Calculations on WSSe bilayer undergoing AbA BcB → AbA CaC interlayer sliding, layers S-W-Se (lower) and Se-W-S (upper) counted from the bottom (under a vertical pressure of 1 GPa, sites lettered from the bottom, anions in capitals) with DFT-LDA (remark: the same calculation in r2SCAN+rVV10 missed its lab check) yield a domain wall (DW) width (shear type, Frenkel-Kontorova estimate) of 3.45 nm.
Calculations on R-stacked bilayer H-WTe2 along the AbA BcB → AbA CaC sliding path (sites lettered from the bottom, anions in capitals) with DFT-LDA (remark: the same calculation in r2SCAN+rVV10 missed its lab check) yield a domain wall (DW) width (shear type, Frenkel-Kontorova estimate) of 3.38 nm.